{"formula": "delafossite PdCoO2", "case": "point defect Bi_{Co}, 14.3% Bi substitution", "xc": "PBEsol+DMFT", "largest long-lived d-shell local moment in the paramagnetic state [μB]": 0.189, "maximum short-time (τ = 0) d-shell moment [μB]": 1.095}